When gaseous AlMe2(hfac) (name: (hexafluoroacetylacetonato)dimethylaluminium) is calculated with B2GP-PLYP-D3(BJ)//ωB97X-D3(BJ) (remark: not checked against measurements), the vertical ionization potential is 9.53 eV, the adiabatic ionisation energy is 8.76 eV, the vertical electron affinity is 1.64 eV, the adiabatic electron affinity is 2.23 eV and the VDE (anion) is 2.68 eV.
When (Zn, Mo) co-doped layered hexagonal GaN with 12.5% Zn and 4.17% Mo on the cation sites, layers held flat (relaxed lattice parameters and positions (zero stress), one Ga40Zn6Mo2N48 SQS, no configurational averaging) is calculated with DFT-PBEsol (remark: not checked against measurements), the lattice parameter a is 3.318 Å and the unit-cell dimension along the c axis is 4.751 Å.
We ran B2GP-PLYP-D3(BJ)//ωB97X-D3(BJ) on Cl-atom loss on electron ionization of gaseous IrCl3 (products: IrCl2⁺ + Cl + 2 e⁻) (remark: not checked against measurements) and found that its thermochemical threshold E_th(0 K) is 12.38 eV.
When the reaction Al(HCOO)3* + 3 H* (on O) → Al vacancy holding 3 H + Al(HCOO)3(g) at a top Al atom (originally bonded to 3 O) on pristine amorphous Al2O3 surface (periodic surface cell, 1.11 nm² in area) is calculated with RPBE//r2SCAN+rVV10 (remark: not checked against measurements; one patch of a glass that a learned potential made), the etch product desorption energy is 2.10 eV.
We ran transition-state theory on ωB97M(2)//PBE0-D3(BJ) on the gas-phase reaction AuMe3(PMe3) + H2O → AuMe2(OH)(PMe3) + CH4 (remark: not checked against measurements; the barrier from the reactants' complex may be much higher) and found that its log10(k′/s⁻¹), with k′ the pseudo-first-order rate constant at 100 Pa co-reactant and 200 °C is -12.3, its log10(k′/s⁻¹), with k′ the pseudo-first-order rate constant at 100 Pa co-reactant and 300 °C is -9.7 and its log10(k′/s⁻¹), with k′ the pseudo-first-order rate constant at 100 Pa co-reactant and 400 °C is -7.8.
When CH2CHCHC(ads) on Al-terminated CuAl2(001), θ phase is calculated with rev-vdW-DF2, the adsorbate net charge from Bader charge analysis is -2.64 e, the adsorption-induced work function change at a coverage of one adsorbate per 1.46 nm² is -0.01 eV and the maximum harmonic vibrational wavenumber of the adsorbate is 3048 cm-1.
We ran r2SCAN + SOC on Ni2SnP [Pnma] (r2SCAN structure, axes b < c < a) and found that its G/A (ballistic) across (001) is 0.335 ×10¹⁵ S/m², its G/A (ballistic) across (100) is 0.373 ×10¹⁵ S/m², its G/A (ballistic) across (010) is 0.609 ×10¹⁵ S/m², its G/A (ballistic) across (110) is 0.617 ×10¹⁵ S/m², its G/A (ballistic) across (101) is 0.348 ×10¹⁵ S/m² and its G/A (ballistic) across (011) is 0.565 ×10¹⁵ S/m².
We ran DFT (LDA) on oxygen-deficient antipolar Pbca Hf0.5Zr0.5O2 with cation fractions of 3.12% La and 3.12% Y compensated by vacancies at 1.56% of the oxygen positions (relaxed lattice parameters and positions (zero stress), one Hf15Zr15LaYO63 SQS, no configurational averaging) (remark: not checked against measurements) and found that its calculated band gap E_g (counting any defect levels) is 3.66 eV.
When bis(ethylcyclopentadienyl)ruthenium adsorbed on a full inhibitor layer of (dimethylamino)trimethylsilane (bound by SiMe3(NMe2) + H* → SiC3H9* + C2H7N; 2.0 per nm²), less one molecule per cell, on OH/NH-covered β-Si3N4(0001), with 6.0 OH nm⁻² and 6.0 NH nm⁻² (1.50 nm² of surface per supercell) is calculated with transition-state theory on optB88-vdW//r2SCAN+rVV10 (remark: not checked against measurements; the slab has a lower form; with estimated vibrations), the Arrhenius E_a for molecular desorption at 250 °C is 1.28 eV, the log10 of the molecular desorption rate constant in s⁻¹ at 150 °C is 3.0, the log10 of the molecular desorption rate constant in s⁻¹ at 250 °C is 5.9 and the log10 of the molecular desorption rate constant in s⁻¹ at 350 °C is 7.9.
We ran r2SCAN+rVV10 on polar orthorhombic (Pca21) HfO2 with Al on 6.25% of the cation sites and compensating vacancies on 1.56% of the O sites (zero stress, single Hf30Al2O63 SQS, single domain, axis 1 ∥ long axis, axis 3 ∥ P (fluorite reference)) (remark: not checked against measurements) and found that its d33 piezoelectric coefficient is -2.3 pm/V, its d31 piezoelectric coefficient is -5.6 pm/V, its d32 piezoelectric coefficient is -1.8 pm/V, its d15 piezoelectric coefficient is -7.2 pm/V, its d24 piezoelectric coefficient is 11.7 pm/V and its effective piezoelectric coefficient d33,f of a clamped film along c is -4.12 pm/V.
When tetragonal (P42/nmc) HfO2 with Ca on 6.25% of the cation sites and compensating vacancies on 3.12% of the O sites (clamped to the polar phase's (111) plane at 0% biaxial strain, in its own lowest orientation, one quasi-random Hf30Ca2O62 cell) is calculated with DFT-PBEsol (remark: not checked against measurements; the tetragonal cell is distorted, and is tetragonal only on average), the shortest lattice parameter of the pseudocubic cell is 5.090 Å, the intermediate axis length of the pseudocubic unit cell is 5.114 Å and the maximum pseudocubic lattice parameter is 5.144 Å.
When the reaction Mo* + HCOOH(g) → Mo(HCOO)(g) + 0.5 H2(g) at the added Mo atom (originally bonded to 4 Mo) on Mo(110) (one adatom) (periodic surface cell, 1.75 nm² in area) is calculated with RPBE//r2SCAN+rVV10 (remark: not checked against measurements), the energy change of the overall reaction per etched atom is 3.96 eV.